cesium fluorosulfate (CsSO₃F) (#14); r2SCAN meta-GGA; magnitude of e²qQ/h at the S site: 17.2 MHz; highest pure quadrupole resonance frequency of sulfur: 8.59 MHz; Vzz(F): 23.0 ×10²¹ V/m²; F quadrupolar asymmetry parameter ηQ: 0.00
CrNiRh₂ intermetallic (#123); r2SCAN meta-GGA; magnitude of e²qQ/h at the Ni site: 7.42 MHz; highest pure quadrupole resonance frequency of nickel: 3.71 MHz; Vzz(Rh): -2.83 ×10²¹ V/m²; Rh quadrupolar asymmetry parameter ηQ: 0.98
SrCrTi(PO₄)₃ (#161); r2SCAN+U; magnitude of e²qQ/h at the Cr site: 0.984 MHz; highest pure quadrupole resonance frequency of chromium: 0.492 MHz; Vzz(Ti): -0.41 ×10²¹ V/m²; Ti quadrupolar asymmetry parameter ηQ: 0.00; magnitude of e²qQ/h at the Ti site: 2.42 MHz; highest pure quadrupole resonance frequency of titanium: 0.520 MHz
CsErMnCl₆ (cesium erbium manganese chloride) (#149); r2SCAN+U+rVV10; magnitude of e²qQ/h at the Mn site: 2.21 MHz; highest pure quadrupole resonance frequency of manganese: 0.662 MHz; Vzz(Cl): -4.54 ×10²¹ V/m²; Cl quadrupolar asymmetry parameter ηQ: 0.56; magnitude of e²qQ/h at the Cl site: 8.96 MHz; highest pure quadrupole resonance frequency of chlorine: 4.71 MHz
CsRb₃K₂I₆ (cesium rubidium potassium iodide) (#12); r2SCAN+rVV10; magnitude of e²qQ/h at the K site: 0.207 MHz; highest pure quadrupole resonance frequency of potassium: 0.106 MHz
C₇H₉NOS (#14); r2SCAN+rVV10; magnitude of e²qQ/h at the N site: 3.92 MHz; highest pure quadrupole resonance frequency of nitrogen: 3.50 MHz; Vzz(S): -21.2 ×10²¹ V/m²; S quadrupolar asymmetry parameter ηQ: 0.25; magnitude of e²qQ/h at the S site: 35.5 MHz; highest pure quadrupole resonance frequency of sulfur: 18.0 MHz
CsNaAsCl₆ (#149); r2SCAN+rVV10; magnitude of e²qQ/h at the Na site: 1.07 MHz; highest pure quadrupole resonance frequency of sodium: 0.537 MHz; Vzz(As): -0.072 ×10²¹ V/m²; As quadrupolar asymmetry parameter ηQ: 0.00; magnitude of e²qQ/h at the As site: 0.540 MHz; highest pure quadrupole resonance frequency of arsenic: 0.270 MHz
La₃Pt₂In₃ intermetallic (#189); r2SCAN meta-GGA; magnitude of e²qQ/h at the In site: 175 MHz; highest pure quadrupole resonance frequency of indium: 28.7 MHz
Cs₆BaBr₈ (cesium barium bromide) (#148); r2SCAN+rVV10; magnitude of e²qQ/h at the Ba site: 4.16 MHz; highest pure quadrupole resonance frequency of barium: 2.08 MHz
TlSnVBr₆ (thallium tin vanadium bromide) (#149); r2SCAN+U+rVV10; magnitude of e²qQ/h at the V site: 0.073 MHz; highest pure quadrupole resonance frequency of vanadium: 0.016 MHz; Vzz(Br): -21.7 ×10²¹ V/m²; Br quadrupolar asymmetry parameter ηQ: 0.66; magnitude of e²qQ/h at the Br site: 162 MHz; highest pure quadrupole resonance frequency of bromine: 86.7 MHz
FeRh₄ZnGa₂ intermetallic (#123); r2SCAN meta-GGA; magnitude of e²qQ/h at the Zn site: 0.290 MHz; highest pure quadrupole resonance frequency of zinc: 0.087 MHz
Sr4GaMoO8 (Cmmm); r2SCAN+U; magnitude of e²qQ/h at the Mo site: 7.01 MHz; highest pure quadrupole resonance frequency of molybdenum: 1.97 MHz
CaCu₈As₄ (calcium copper arsenide) (#87); r2SCAN meta-GGA; magnitude of e²qQ/h at the As site: 29.1 MHz; highest pure quadrupole resonance frequency of arsenic: 14.6 MHz
GdBiO4 (C2/c); r2SCAN meta-GGA; magnitude of e²qQ/h at the Bi site: 193 MHz; highest pure quadrupole resonance frequency of bismuth: 32.2 MHz
K₂CuSb (potassium copper antimonide) (#63); r2SCAN+rVV10; magnitude of e²qQ/h at the Cu site: 43.0 MHz; highest pure quadrupole resonance frequency of copper: 21.5 MHz; Vzz(Sb): -1.71 ×10²¹ V/m²; Sb quadrupolar asymmetry parameter ηQ: 0.93; magnitude of e²qQ/h at the Sb site: 22.4 MHz; highest pure quadrupole resonance frequency of antimony: 6.00 MHz
MgRuB (magnesium ruthenium boride) (#70); r2SCAN meta-GGA; magnitude of e²qQ/h at the Ru site: 96.0 MHz; highest pure quadrupole resonance frequency of ruthenium: 28.1 MHz; Vzz(B): -1.08 ×10²¹ V/m²; B quadrupolar asymmetry parameter ηQ: 0.85; magnitude of e²qQ/h at the B site: 1.06 MHz; highest pure quadrupole resonance frequency of boron: 0.593 MHz